According to LDA, tetragonal intermetallic Zr$_{2}$RuZn in No. 123 (remark: doubtful: it includes the strain energy of another functional's geometry) has a formation energy of -0.43 eV per atom. According to MACE-MPA-0 (machine-learned potential), molybdenum on the tantalum site (next to 6 Ir, 5 Si and 4 Ta) in monoclinic ZrTa$_{3}$Ir$_{4}$Si$_{4}$ (zirconium tantalum iridium silicide) in No. 6 (1 of 6 replaced) has a substitution energy of 0.73 eV. At the r²SCAN+D3(BJ) level, phosphorus on the sulfur site in triclinic K$_{2}$MoO$_{3}$S in No. 2 (1 of 4 replaced) shows a calculated widest gap near the Fermi level of 1.548 eV and a calculated gap between filled and empty levels of 0.908 eV. According to CAM-B3LYP+SOC, the neutral barium vacancy in tetragonal Ba$_{2}$GeTe$_{2}$F$_{2}$ in No. 115 (calculated in a cell of 28 atoms) has a calculated widest gap near the Fermi level of 1.635 eV and a calculated gap between filled and empty levels of 1.635 eV. At the HSE06 level, the (100) surface of Cs2ZrCl4Br2 in C2/m (12.8 Å film) shows a surface energy of 0.08 J/m². At the r2SCAN level, tetragonal SrRhGe$_{3}$ (strontium rhodium germanide) in No. 107 shows a volume of 20.1 Å³ per atom. According to HISS, the (001) surface of orthorhombic KGaH$_{2}$ (potassium gallium hydride) in No. 63 (18.0 Å thick layer) has an electron affinity of 2.74 eV. At the HSE06 level, an orthorhombic intermetallic TiCu$_{2}$(100) slab in No. 63 (15.7 Å thick layer) shows a density of states within about 0.4 eV of the Fermi level of 0.613 states/eV per atom. According to PBEsol, gold on the copper site in tetragonal Y$_{5}$CuTe$_{4}$ (yttrium copper telluride) in No. 87 (1 of 4 replaced) has a density of states within about 0.4 eV of the Fermi level of 0.553 states/eV per atom. At the r2SCAN level, a neutral magnesium-on-silicon antisite defect in tetragonal Mg$_{2}$Rh$_{2}$Si (magnesium rhodium silicide) in No. 127 (calculated in a cell of 40 atoms) shows a density of states within about 0.4 eV of the Fermi level of 0.344 states/eV per atom. According to MACE-MPA-0 (machine-learned potential), TiNiGe2 in P4/nmm has a lowest optical phonon at the zone centre (negative if imaginary) of 84.66 cm⁻¹. According to HSE06, trigonal intermetallic TaMoFe$_{4}$ in No. 164 has a magnetic moment of 1.74 μB per atom.